DFT results

[r2SCAN+rVV10] 4-layer stack of H-MoTe2 in AbA BcB CaC AbA stacking, stacking written from the bottom layer up, anion sites capitalized (remark: not checked against measurements): mean electrostatic potential at the atomic positions in layer 2 referenced to that in layer 1 (bottom layer counted first) = -44.9 mV, net electron transfer from layer 1 to the overlying layer 2 = 1.45 ×10¹² cm⁻², mean electrostatic potential at the atomic positions in layer 3 referenced to that in layer 2 (bottom layer counted first) = -53.0 mV, net electron transfer from layer 2 to the overlying layer 3 = 1.57 ×10¹² cm⁻², mean electrostatic potential at the atomic positions in layer 4 referenced to that in layer 3 (bottom layer counted first) = -57.3 mV, net electron transfer from layer 3 to the overlying layer 4 = 1.64 ×10¹² cm⁻²
[scalar-relativistic MP2] free pair of neutral indium and xenon atoms, lowest electronic state found, classical scattering, repulsive part of the potential, vs. center-of-mass energy (remark: not checked against measurements; less sure, as one determinant describes the pair poorly): momentum transfer cross-section σ_mt at a collision energy of 1000 eV = 2.12 Å², momentum transfer cross-section σ_mt at a collision energy of 3000 eV = 1.13 Å²
[r2SCAN+rVV10] otherwise H-covered Ge(001)-2×1, with its top layer of Si, band of the Si-H stretch of SiH bonded to two Ge (one mode per cell) at the reacting site after the step Cl* + H* → HCl(g) (with both atoms from the first of two neighbouring top atoms that aren't dimerised (SiH-Cl and SiH-H); each site atom also has an outer H), simulation cell of 2.6 nm² (remark: the product may have lower forms): ⟨d⟩ of the stretching bonds = 1.492 angstrom, interatomic force constant along the bond axis, from the Cartesian Hessian = 16.4 eV/Å²
[r2SCAN+rVV10] SiO₂(101) (α-cristobalite, 4.9 NH₂/nm²), gain peak (mostly the antisymmetric C-H stretch of CH3 bonded to Si) in the infrared difference spectrum (after less before, reacting groups only, field normal to the surface, 20 cm-1 line width) of the step N-H* + SiMe3(NMe2) → N-SiMe3* + HNMe2, simulation cell of 1.6 nm² (remark: not checked against measurements; one of several forms of this termination; the product may have lower forms): per-cell gain in infrared absorption intensity, given as that of one equally tall line = 22 km/mol
[ωB97M-V/SMD//B3LYP-D4 with 12 explicit outer waters and a learned potential's vibrations] the aqueous conversion of [Bi(C2H6O7P2)(H2O)6]⁺ (square antiprismatic, singlet, ligand bound by 2 phosphoryl O, protonated at alcohol O and phosphoryl O ×2) to [Bi(C2H6O7P2)(H2O)5]⁺ (pentagonal bipyramidal, singlet, ligand bound by 2 phosphoryl O, protonated at alcohol O and phosphoryl O ×2), balanced by liquid water; ligand, in any protonation state: 1-hydroxyethane-1,1-diphosphonate (remark: not checked against measurements; unsure by about 10 kJ/mol): standard ΔG at 25 °C = 12.0 kJ mol⁻¹
[transition-state theory on r2SCAN+rVV10] amorphous HfO₂ with 6.7 × 10¹⁴ F atoms/cm², reaction MoF6 → MoF5* + F* (with one of the surface's O pulled off it and onto the Mo in the product's settled form), 1.19 nm² periodic slab, gas held at 10 Pa (remark: this method missed its lab check on sticking probabilities; includes a rearrangement of the surface; one patch of a glass that a learned potential made; the product can fall back, so it assumes a further step that takes 1 s; the slab has a lower form): log10 of the net rate per site in s⁻¹ at 150 °C, for this reaction in the absence of competing ones = 4.2, log10 of the net rate per site in s⁻¹ at 250 °C, for this reaction in the absence of competing ones = 4.2, log10 of the net rate per site in s⁻¹ at 350 °C, for this reaction in the absence of competing ones = 4.2, log10 of the net rate per site in s⁻¹ at 450 °C, for this reaction in the absence of competing ones = 3.4
[r²SCAN] amorphous In-Ga-Zn oxide (In:Ga:Zn = 5:1:3), O atom (bonded to 1 In and 3 Zn at 1.98 to 2.16 Å), defect-free, quenched sample 1 (remark: such values missed their lab check; a learned potential made the glass; the sign means little, as η is near 1): ¹⁷O C_Q = 1.79 MHz, η_Q = 0.97
[HSE06 (partly with r2SCAN force constants) + T-matrix and Boltzmann transport] zincblende CSi, point defect Fe_{Si}, RTA at 300 K, q = -1, S = 5/2, n_def = 1×10²⁰ cm⁻³, without phonon–carrier scattering (remark: the same calculation in r2SCAN missed its lab check on dopants that give free carriers; the defect's scattering is probably a little low; leaves out scattering by the defect's spin or reorientation; may not be converged in the phonon mesh): phonon frequency at 50% cumulative lattice thermal conductivity = 3.0 THz, MFP below which phonons contribute 50% of the lattice thermal conductivity = 1100 nm
[r²SCAN] amorphous In-Ga-Zn oxide (In:Ga:Zn = 4:2:3), O atom (bonded to 1 In, 1 Ga and 2 Zn; 3.82 Å from the defect) at interstitial H (charge +1; as a hydroxyl; nearest metals Zn at 2.4 Å, Zn at 2.5 Å, Zn at 2.6 Å, In at 2.8 Å and In at 3.6 Å) (remark: not checked against measurements; a learned potential made the glass; includes a lasting rearrangement of the glass; without the cell's charged background, about 0.2 eV higher per unit of positive charge; with the core hole its sign may differ): initial-state ΔBE(O 1s) vs. the O mean in the defect-free film = 0.06 eV, O 1s binding energy shift in the initial-state approximation, relative to the same atom without the defect = -0.10 eV
[r²SCAN] amorphous InZnO_x (In/Zn = 1/1), O atom (bonded to 2 In and 1 Zn at 1.92 to 2.18 Å), no defects, quench #2 (remark: such values missed their lab check; a learned potential made the glass): ¹⁷O C_Q = 4.46 MHz, η_Q = 0.33
[r2SCAN+rVV10//rev-vdW-DF2] atomic H on Cp-precovered Rh(111) (2.5 Cp/nm²), A = 1.57 nm² (remark: the same calculation in rev-vdW-DF2 missed its lab check on clean surfaces; the slab's lower magnetic state isn't used; the clean surface's cell may differ in width): E_ads − E_ads(clean surface), positive if weaker = 0.07 eV
[r2SCAN+rVV10] Sn_5/Si(100)-p(2×2), clean, asymmetric dimers, most stable structure located, not reacted with the substrate (remark: this method missed its lab check; the flat form isn't level): per-atom atomization energy of the supported cluster, to free atoms and the bare surface = 3.85 eV, splitting energy into 3-atom + 2-atom adsorbed clusters = 0.19 eV
[r2SCAN+rVV10] hydroxylated rutile SnO2(110), with 4.7 terminal OH and 4.7 bridging OH per nm², Hf atom (in Cl3Hf; bonded to 3 Cl, and to 2 O of the surface) of the adsorbed product of the step O-H* + HfCl4 → O-HfCl3* + HCl, adsorption density 0.78 nm⁻² (remark: the product may have lower forms): shortest Hf–Cl bond length = 2.32 angstrom, d_max(Hf–Cl) = 2.49 angstrom, shortest adsorbate–surface Hf–O distance = 1.89 angstrom, longest adsorbate–surface Hf–O bond = 2.15 angstrom, vertical offset Δz from the highest non-H atom of the pre-adsorption surface = 1.4 angstrom
[r2SCAN+rVV10] monoclinic (P21/c) HfO₂ supercell with 12.5 Al atoms per 100 cation sites and 3.12 compensating vacancies per 100 O sites, with the dopants filling consecutive cation planes stacked along [001] of the polar phase, relaxed lattice, Hf₂₈Al₄O₆₂ simulation cell (remark: not checked against measurements): energy relative to the polar o-phase (Pca2_1) = -25.8 meV per formula unit
[PBEsol on rescaled r2SCAN geometries] AlNi [Pm-3m, no. 221], point defect Nᵢ, in equilibrium with NH₃ and H₂ at 1 bar each, compound phases excluded (remark: not checked against measurements): log10 of the nitrogen solubility (atoms per host atom) at 100 °C = -28.3, log10 of the nitrogen solubility (atoms per host atom) at 400 °C = -15.0, log10 of the nitrogen solubility (atoms per host atom) at 800 °C = -8.6
[RPBE//r2SCAN+rVV10] 2×2-reconstructed GaN(0001) surface with N adatoms and H coverage, reaction B(C2H5)3(g) + H* → B(C2H5)2* + C2H6(g) (exchange with a surface group; the molecule's C atom bonds to the surface group's H atom, and the rest of the molecule stays on the surface) at a surface N adatom, surface supercell of 1.05 nm² (remark: not checked against measurements): reactant adsorption energy (negative if bound) = 0.20 eV, energy of the separated products relative to the separated reactants = -0.67 eV, reaction energy to the adsorbed product state, referenced to the separated reactants, before desorption = -0.39 eV, energy of desorption of the gaseous product = -0.28 eV